Hf4SiC2 in Cmcm, no. 63, Fe as a dilute alloying solute | DFT-PBEsol | E_sol(Fe_Si): 0.53 eV | solution energy of Fe on the Si site at saturation: 1.09 eV | relaxation volume of Fe on the Si site: -2.3 Å³